Crystal, Space group, Theory, Result
TaVCN, P3m1, PET-OMat-S (machine-learned potential), E_form -0.73 eV per atom
TiWMo2Si8, I-4m2, PBEsol, cell volume per atom 13.5 Å3/atom